Compound; Space group; System; Theory; Remark; Result
chalcopyrite ZnSiAs2; I-42d; Pt substituting for Zn, 1 in 10; PBEsol; -; theoretical HOMO-LUMO gap 0.217 eV
(001)-oriented PdNi2Sn4 surface; C2/m; thickness t = 10.1 Å; PBEsol; -; mean density of states in a window of roughly ±0.2 eV centred on E_F 0.577 states/eV per atom
W3Mo2; R-3m; (0001) surface, 4.5 Å film; r2SCAN; -; mean density of states in a window of roughly ±0.2 eV centred on E_F 0.841 states/eV per atom
Mg6SnO8; Fm-3m; Au substituting for Mg, 1 in 24; DD-RSH-CAM; -; "theoretical width of the largest electronic gap close to E_F 4.392 eV; theoretical HOMO-LUMO gap 4.392 eV; total magnetization of the cell 1 Bohr magnetons; maximum spin magnetic moment on a single atom 0.592 Bohr magnetons"
(110)-oriented MgYScAl surface; F-43m; thickness t = 5.0 Å; LDA; -; mean density of states in a window of roughly ±0.2 eV centred on E_F 1.785 states/eV per atom
(001)-oriented Y3AlSe2 surface; Immm; thickness t = 6.3 Å; PBEsol; doubtful; mean density of states in a window of roughly ±0.2 eV centred on E_F 0.533 states/eV per atom
Sc2NS; P63/mmc; -; PBEsol; without LO-TO splitting; top zone-centre optical mode 458 cm-1
Cu2Bi2O2SSe; P4mm; free-standing 2D crystal, 3-layer stack; r2SCAN+rVV10; doubtful; vacuum work function 6.30 eV